| formula | space group | functional | remark | result |
|---|---|---|---|---|
| Ba2In3Ga4Sn | P-4m2 | r²SCAN | metallic, and in good metals electrons carry most of the heat | B/G 1.96; speed of sound (longitudinal) 3.49 km/s; S-wave velocity VS 1.93 km/s; Debye-averaged speed of sound 2.15 km/s; Debye temp. 214 K; κ_min 0.46 W/(m·K) |
| Y3Ag3Ge2Si | P-62m | r²SCAN | - | absorptive part of the interband relative permittivity at 3 eV 20; absorptive part of the interband relative permittivity at 5 eV 7.3 |
| Sr2Pd3GeSb4 | P-4m2 | r²SCAN | - | formation enthalpy -0.67 eV/atom |
| Mn6Ge2B | P-62m | r²SCAN | - | NN Mn–B separation 2.20 Å; NN Mn–Ge separation 2.54 Å |
| BiMoO4F | C2/m | r²SCAN | - | bismuth 6s occupation number per atom 1.8; occupied Bi 6s band center relative to the valence band maximum -7.33 eV; bismuth 6p occupation number per atom 1.1; occupied Bi 6p band center relative to the valence band maximum -4.03 eV; molybdenum 4d occupation number per atom 3.4; occupied Mo 4d band center relative to the valence band maximum -3.85 eV |
| Gd2RuGa6 | Fm-3m | r²SCAN | - | Ga quadrupolar coupling constant CQ (absolute value) 10.8 MHz; position of the highest-frequency peak in the gallium NQR spectrum 5.40 MHz |
| Sc8TiGa2 | C2/m | r²SCAN | - | relative change in magnetic moment per unit volumetric strain, (dM/M)/(dV/V) 1.39; K 65.2 GPa |
| Cu2GeSe4 | I-42m | r²SCAN | - | formation enthalpy -0.22 eV/atom |
| CoNbTe2 | P21/c | r²SCAN+rVV10 | - | relative change in magnetic moment per unit volumetric strain, (dM/M)/(dV/V) 1.31; K 35.0 GPa |
| BaAu2Ge2 | I4/mmm | r²SCAN | - | Ge quadrupolar coupling constant CQ (absolute value) 25.4 MHz; position of the highest-frequency peak in the germanium NQR spectrum 4.23 MHz |
| LaYO2Br2 | P4mm | r²SCAN+rVV10 | - | electric field gradient Vzz at O -1.36 ×10²¹ V/m²; oxygen electric field gradient (EFG) asymmetry parameter 0.30; O quadrupolar coupling constant CQ (absolute value) 0.840 MHz; position of the highest-frequency peak in the oxygen NQR spectrum 0.248 MHz |
| AgPtO2 | P2/m | r²SCAN | - | density of states effective mass for electrons 1.3 m0; effective density of states for electrons at T = 300 K 3.8e+19 cm^-3; energy distance from the lowest conduction band to the next 1.22 eV; effective mass of holes 2.7 m0; hole density-of-states effective mass 3.2 m0; NV (300 K) 1.4e+20 cm^-3 |
| RbNpCl2F6 | Immm | r²SCAN+rVV10 | - | average volume per atom 23.9 Å^3/atom |
| CoTi3Sn2(PO4)6 | P1 | HSE06 | - | computed minimum direct energy gap 3.23 eV; computed Eg^SOC 3.22 eV |
| Sm2Mo2O7 | I41/a | r²SCAN+U shifted to the HSE06 gap | - | zero-frequency electronic refractive index 2.40; high-frequency dielectric constant 5.76; index of refraction at 589 nm 2.34; static electronic birefringence 0.005; Δn(589 nm) 0.018; photon energy hν at the 1 per micron onset of direct absorption 1.41 eV |
| ZnCrSiO5 | P-1 | r²SCAN+U | - | net magnetization 0.25 μ_B/atom |